Calculated properties

DFT-r2SCAN gives CaCoNiAs2 (I-4m2) a μ_0M_s of 0.25 T and a spin polarization P at the Fermi energy of 0.0 %.